At the r²SCAN with HSE06 band edges level, a LaZn/Ge(100) Schottky junction (remark: this method failed its lab check) shows an electron barrier of 0.20 eV and a hole barrier of 0.45 eV.